Calculated properties

Q: What does r²SCAN+rVV10 give for the ligand transfer F* + AlCl2(CH3) → Cl* + AlFCl(CH3), which hands Cl to a top Sc atom (originally bonded to 5 F) on ScF3(100) slab at its fivefold-coordinated site (cell area 1.62 nm²)?
A: The length of the Cl–Sc bond formed in the reaction, in the product geometry is 2.66 Å.